Computed values

Calculations on the reactant-side complex (gas-phase ligand exchange, NbH3F2 + BH3 → NbH4F + BH2F) (calculated as a singlet) with ωB97X-D3(BJ) yield a Nb-F distance (bond that the reaction breaks) of 1.86 Å, a Nb-F Mayer bond order (bond that the reaction breaks) of 0.94, a B-H distance (bond that the reaction breaks) of 2.71 Å, a B-H Mayer bond order (bond that the reaction breaks) of 0.00, a Nb-H distance (bond that the reaction forms) of 1.73 Å and a Nb-H Mayer bond order (bond that the reaction forms) of 0.99.

Calculations on the homogeneous gas-phase protolytic reaction between NbF3I2 and HI producing NbF2I3 and HF with ωB97X-D3(BJ) yield a Nb-F distance (reacting bond in the first reactant) of 1.87 Å, a Nb-F Mayer bond order (reacting bond in the first reactant) of 0.97, a Hirshfeld charge on the Nb in the first reactant of 0.82 e, a H-I distance (reacting bond in the second reactant) of 1.61 Å and a H-I Mayer bond order (reacting bond in the second reactant) of 0.99.